Simulation summary

Task: estimate the LAK on r2SCAN geometries result for an O atom (bonded to 2 Ga and 1 Zn; 2.71 Å from the defect) at an O vacancy (charge +2; the missing O was bonded to 2 Ga and 1 Zn; nearest metals Ga at 2.0 Å, Zn at 2.1 Å, Zn at 2.7 Å, Ga at 3.2 Å and Ga at 3.2 Å) in amorphous multicomponent oxide with In, Ga and Zn cations in a mole ratio of 2:3:1 (remark: such values missed their lab check; a learned potential made the glass; includes a lasting rearrangement of the glass).
Answer: ¹⁷O NMR quadrupolar coupling parameter C_Q 4.53 MHz

Q: What does r2SCAN give for F migration along the Σ5 (210)[001] symmetric tilt grain boundary in fcc Rh (remark: this method missed its lab check)?
A: The substitutional fluorine energy relative to the most stable fluorine state there is 0.07 eV and the relative energy of interstitial F, referenced to the most stable F state there is 0.00 eV.

Task: estimate the r2SCAN on r2SCAN+rVV10 geometries result for a C atom (in C2H5OZn; bonded to 3 H and C) of the adsorbed product of the step O-ZnEt* + H2O2 → O-Zn(OEt)* + H2O (earlier: ZnEt2 binds at O-H and loses Et as C2H6) on hydroxyl-covered wurtzite-type ZnO(0001) bearing 5.6 bridge-bonded OH groups per square nanometer (coverage 0.92 per nm²) (remark: the slab has an unscreened polarization field; the product may have lower forms).
Answer: Q_Bader of C (ground state) 0.02 e, QTAIM charge of C in the presence of the core hole, including the hole's charge -1.10 e and Bader electrons gained by the adsorbate upon core-hole creation (overestimates the charge transfer) 0.17

Q: What does r2SCAN+rVV10 with HSE06 band edges give for an interstitial P atom in galena (lead monosulfide) (#225) (with the pure elements as reservoirs) (remark: a lower state may be missing; not checked against measurements)?
A: The energy of defect formation with the Fermi level at the gap centre is 2.56 eV and the thermodynamically stable charge state at EF = E_VBM + Eg/2 is -1 e.

Task: estimate the r2SCAN result for a N dopant on an O site neighboring an interstitial H atom in C-type scandium sesquioxide (charge 0, atom: N with 1 H at 1.03 Å, 4 Sc at 2.14 to 2.21 Å and 1 O at 2.76 Å, part of the defect).
Answer: QTAIM atomic charge of N in the ground state -1.68 e

Q: What does r2SCAN + harmonic transition-state theory give for an additional O atom in a-Ta4N5 (mean over cells, no tunneling) (remark: not checked against measurements; a most stable site has a host atom moved to another place, and a lower one may have been missed; a lower path may have been missed; for H in metallic glasses such barriers are mostly above the measured ones; a learned potential made the glass; may be off by several orders of magnitude)?
A: The lg(D/(m²·s⁻¹)) at 25 °C is -65.9, the lg(D/(m²·s⁻¹)) at 100 °C is -54.0 and the lg(D/(m²·s⁻¹)) at 400 °C is -33.0.

Q: What does r2SCAN give for a Cd dopant on a Ga site neighboring a Ga self-interstitial in hexagonal gallium mononitride (charge 0) (remark: such values missed their lab check)?
A: The initial-state N 1s core-level binding-energy shift relative to the perfect crystal, averaged over 2 atoms 1.7 Å from the defect center is 0.29 eV, the N 1s XPS binding energy shift from the pristine host (initial-state approximation, one atom 2.7 Å away from the defect center) is -0.42 eV, the N 1s XPS binding energy shift from the pristine host (initial-state approximation, one atom 2.9 Å away from the defect center) is 0.20 eV, the N 1s XPS binding energy shift from the pristine host (initial-state approximation, one atom 3.0 Å away from the defect center) is -0.39 eV, the N 1s XPS binding energy shift from the pristine host (initial-state approximation, one atom 3.1 Å away from the defect center) is -0.48 eV and the initial-state N 1s core-level binding-energy shift relative to the perfect crystal, averaged over 2 atoms 3.8 Å from the defect center is -0.33 eV.

Task: estimate the ωB97M-V//ωB97X-D3(BJ) result for the gas-phase dissociative ionization e⁻ + Hf(MeCp)(NMe2)2 → Hf(MeCp)(NMe2) + NMe2⁺ (rearranged) + 2 e⁻ (remark: not checked against measurements; a ground state's spin is unsure; spin-contaminated).
Answer: thermochemical threshold Eth(0 K) 9.64 eV

Task: estimate the PBEsol + Landauer transport result for the Σ5 (670)/(9-20)[001] asymmetric tilt grain boundary in fcc Al (remark: the same calculation in r2SCAN missed its lab check).
Answer: resistance-area product 0.392 fΩ m², average electron reflection coefficient, incident from the (670) grain 35.3 %, average electron reflection coefficient, incident from the (9-20) grain 38.4 % and Landauer G/A 0.9412 ×10¹⁵ S/m²

Task: estimate the r2SCAN result for cubic BN (F-43m) with O on 6.25% of the N sites (5.3×10²¹ cm⁻³) (periodic array of neutral dopants, at the undoped r2SCAN lattice, no spin-orbit coupling) (remark: not checked against measurements; the mass is rough, as the band is strongly mixed).
Answer: relative band velocity at EF (doped/undoped, with the dopant-array band-folding correction) 0.99

Q: What does r2SCAN give for F on O's site next to Si on Hf's site in HfSiO4 (I41/amd) (in its lowest form at each charge) (remark: the supercell may bias an open shell's anisotropy; not checked against measurements)?
A: The minimum principal component of the elastic dipole tensor for q = 0 (positive = expansive) is -2.1 eV, the middle principal value of the elastic dipole tensor Pij at q = 0 (positive = expands the crystal) is 5.9 eV and the elastic dipole tensor, max. principal value (q = 0, > 0 for expansion) is 6.7 eV.

Task: estimate the r2SCAN on HSE06 geometries result for a Be dopant on a C site in 4H-carborundum (4H polytype, charge +1, spin 3/2, on the quasi-cubic site of C, about C3v symmetry) (remark: this charge is never the stable one).
Answer: total net spin on beryllium atoms 0.96 electrons, total net spin on carbon atoms 1.00 electrons and total net spin on silicon atoms 1.04 electrons

Q: What does RPBE//rev-vdW-DF2 give for the reaction MoF5* + Si* → MoF4* + SiF* on Si-terminated tetragonal MoSi2(112) precovered with 16.9 Si per nm² (1.24 nm² cell) (remark: the layer has a lower arrangement that the search missed; the surface itself rearranges; the layer rearranges into a lower form than its reference; the clean surface was searched harder than the layer)?
A: The change in transition-state energy from the clean surface, with both energies relative to the gas is 0.88 eV.

Task: estimate the LAK on r2SCAN geometries result for an O atom (bonded to 1 In and 2 Ga; 3.44 Å from the defect) at an O vacancy (charge 0; the missing O was bonded to 3 In and 1 Ga; nearest metals Ga at 1.8 Å, In at 2.0 Å, In at 2.0 Å, In at 2.8 Å and In at 3.6 Å) in amorphous ternary oxide containing indium and gallium in a mole ratio of 1 to 2 (remark: such values missed their lab check; a learned potential made the glass).
Answer: ¹⁷O NMR quadrupolar coupling parameter C_Q 4.17 MHz

Task: estimate the r2SCAN ΔSCF on r2SCAN+rVV10 geometries result for a Cl atom (in Cl4Ta; bonded to Ta, and to Ru of the surface; one of 3 alike) of the adsorbed product of the step TaCl5 → TaCl4* + Cl* on uncovered (0001) face of ruthenium (coverage 0.99 per nm²) (remark: not checked against measurements; the product may have lower forms).
Answer: ΔEB(Cl 2p3/2) + Φ(adsorbate-free surface), relative to the average over 5 Cl bonded to Ta in gaseous TaCl5 -2.09 eV, initial-state part of the Cl 2p3/2 shift (relative to Cl bonded to Ta in gaseous TaCl5, a mean over 5 such atoms, after adding the adsorbate-free surface's work function) 0.29 eV and final-state (screening) part of the Cl 2p3/2 shift (relative to Cl bonded to Ta in gaseous TaCl5, a mean over 5 such atoms, after adding the adsorbate-free surface's work function) -2.38 eV

Q: What does RPBE//rev-vdW-DF2 give for SiH2Cl on NiSi(111), Ni/Si-terminated, precovered with EtCp at 1.9 nm⁻² (1.54 nm² cell) (remark: the same calculation in rev-vdW-DF2 missed its lab check on clean surfaces; the clean surface's cell may differ in width)?
A: The change in adsorption energy relative to the clean surface (positive = weaker binding) is -0.01 eV.

Task: estimate the HSE06+D3(BJ) result for a near-interface V_O–N complex for a-Al2O3 on SnO(001) (1.1 Å into the amorphous Al2O3 from interface 1) (remark: one site in one model; not checked against measurements).
Answer: passivation energy referenced to molecular N2 (negative = exothermic, EF at mid-gap of SnO) -1.45 eV and passivation reaction energy (negative if exothermic) from NH3, releasing 3/2 H2, Fermi level at mid-gap of SnO -0.34 eV

Task: estimate the r2SCAN with semicore states result for an O atom (bonded to 2 Ga and 1 Zn at 1.84 to 1.94 Å) in amorphous multicomponent oxide with In, Ga and Zn cations in a mole ratio of 1:3:2 (defect-free, quenched sample 8) (remark: such values missed their lab check; a learned potential made the glass).
Answer: ¹⁷O NMR quadrupolar coupling parameter C_Q 6.00 MHz

Task: estimate the rev-vdW-DF2 result for atomic Cl adsorbed on Ru/Si-terminated CsCl-type RuSi(110) precovered with 3.1 Cl per nm² (0.97 nm² cell).
Answer: d(Cl_ads–Si_surf), shortest 2.43 Å and d(Cl_ads–Ru_surf), shortest 2.63 Å

Q: What does HSE06 give for an O atom (bonded to 1 O at 1.45 Å and 2 Zn at 1.99 to 2.04 Å; bonded to the added O; 2.5 Å into the amorphous InGaZnO4 from the interface) at interstitial O (charge 0; 1.7 Å into the amorphous InGaZnO4 from the interface) in a stack of a-SiO2 on a-InGaZnO4 (remark: one small model of the interface)?
A: The oxygen partial atomic charge (IAO scheme, ground state) is -0.71 e.

Q: What does HSE06-D3(BJ)//r2SCAN+rVV10 give for the etch step (*Si)3SiBr + MeOH(g) → (*Si)3Si(OCH3) + HBr(g) (MeOH replacing Br) on Si(111):Br (1 Br per top Si) (1.15 nm² cell) (remark: not checked against measurements)?
A: The reactant adsorption energy (negative if bound) is -0.23 eV, the reaction energy ΔEr (free reactants → free products) is 0.24 eV, the reaction energy from separated reactants to adsorbed products is 0.01 eV and the desorption energy E_des of the volatile product is 0.23 eV.

Q: What does LAK on r2SCAN geometries give for a Zn atom (bonded to 4 O; 3.92 Å from the defect) at an O vacancy (charge +2; the missing O was bonded to 1 In, 1 Ga and 1 Zn; nearest metals Zn at 2.5 Å, In at 2.8 Å, Ga at 2.9 Å, Ga at 3.2 Å and Zn at 3.3 Å) in amorphous multicomponent oxide with In, Ga and Zn cations in a mole ratio of 1:2:1 (remark: such values missed their lab check; a learned potential made the glass; the sign means little, as η is near 1)?
A: The ⁶⁷Zn quadrupole coupling constant (C_Q) is -19.0 MHz.

Task: estimate the r2SCAN result for a Zn atom (bonded to 4 O; 3.25 Å from the defect) at an O vacancy holding two H (charge 0; as two H on metals; the missing O was bonded to 1 Ga and 2 Zn; nearest metals Ga at 1.8 Å, Zn at 2.0 Å, Zn at 2.1 Å, Zn at 2.8 Å and Zn at 3.7 Å) in amorphous ternary oxide containing gallium and zinc in a mole ratio of 1 to 1 (remark: such values missed their lab check; a learned potential made the glass).
Answer: ⁶⁷Zn quadrupole coupling constant (C_Q) -23.6 MHz and ηQ 0.78

Task: estimate the r2SCAN result for a C dopant on a Si site neighboring an interstitial Cu atom in α-quartz silicon(IV) oxide (charge 0, C1 symmetry, local vibrational mode: the 3rd highest of 3, in a phonon gap) (remark: its lab check passed, but had no case like this).
Answer: ¹²C→¹³C isotope shift of the harmonic frequency for the defect's C atom -12.6 cm-1